Calculated properties

Q: What does r²SCAN+U give for Er2V2O7 (Fd-3m)?
A: The elastic constant (C11) is 385 GPa, the elastic constant (C12) is 136 GPa and the elastic constant (C44) is 90.8 GPa.

Task: estimate the DFT (r2SCAN) result for intermetallic Sc₄Ir₂ZnGa (R3̄m, rhombohedral).
Answer: elastic constant (C11) 208 GPa, elastic constant (C12) 94.7 GPa, elastic constant (C13) 84.9 GPa, elastic constant (C33) 215 GPa, elastic constant (C44) 47.4 GPa and elastic constant (C14) -13.5 GPa

Q: What does DFT (r2SCAN) give for RhY₂GeSi (C2/m, monoclinic)?
A: The elastic constant (C11) is 180 GPa, the elastic constant (C12) is 76.2 GPa, the elastic constant (C13) is 51.3 GPa, the elastic constant (C22) is 200 GPa, the elastic constant (C23) is 61.7 GPa and the elastic constant (C33) is 188 GPa.

Task: estimate the DFT (r2SCAN) result for MnI₂O₆ (P2₁, monoclinic).
Answer: elastic constant (C44) 25.5 GPa, elastic constant (C55) 29.8 GPa, elastic constant (C66) 17.3 GPa, elastic constant (C15) 1.0 GPa, elastic constant (C25) 0.2 GPa and elastic constant (C35) -1.2 GPa

Q: What does DFT (r2SCAN) give for intermetallic Zr₆NbRh₂ (C2/m, monoclinic)?
A: The elastic constant (C46) is 9.3 GPa.

Q: What does r²SCAN+rVV10 give for HfSnSe₄ (hafnium tin selenide) (P2/m, monoclinic)?
A: The elastic constant (C11) is 98.3 GPa, the elastic constant (C12) is 27.2 GPa, the elastic constant (C13) is 15.7 GPa, the elastic constant (C22) is 116 GPa, the elastic constant (C23) is 13.2 GPa and the elastic constant (C33) is 29.7 GPa.

Q: What does r²SCAN+rVV10 give for C10H10ClNO4 (P21/m)?
A: The elastic constant (C11) is 19.0 GPa, the elastic constant (C12) is 14.0 GPa, the elastic constant (C13) is 9.3 GPa, the elastic constant (C22) is 45.7 GPa, the elastic constant (C23) is 12.5 GPa and the elastic constant (C33) is 21.5 GPa.

Task: estimate the DFT (r2SCAN) result for Co₃RhAs₄ (cobalt rhodium arsenide) (Pm, monoclinic).
Answer: elastic constant (C46) -4.9 GPa

Task: estimate the DFT (r2SCAN) result for intermetallic Ti₆AgIn₅ (Cmmm, orthorhombic).
Answer: elastic constant (C44) 76.5 GPa, elastic constant (C55) 77.5 GPa and elastic constant (C66) 82.7 GPa

Q: What does DFT (r2SCAN) give for Y₂NiRh₂Si₃ (yttrium nickel rhodium silicide) (Amm2, orthorhombic)?
A: The elastic constant (C11) is 264 GPa, the elastic constant (C12) is 101 GPa, the elastic constant (C13) is 101 GPa, the elastic constant (C22) is 232 GPa, the elastic constant (C23) is 88.9 GPa and the elastic constant (C33) is 252 GPa.

Q: What does DFT (r2SCAN) give for Na2Cr2NpS6 (C2/m)?
A: The elastic constant (C46) is 6.0 GPa.

Q: What does DFT (r2SCAN) give for ordered Ba₀.₅Sr₂.₅Ga₂ (C2/m, monoclinic)?
A: The elastic constant (C11) is 42.1 GPa, the elastic constant (C12) is 14.2 GPa, the elastic constant (C13) is 13.4 GPa, the elastic constant (C22) is 38.5 GPa, the elastic constant (C23) is 16.6 GPa and the elastic constant (C33) is 45.6 GPa.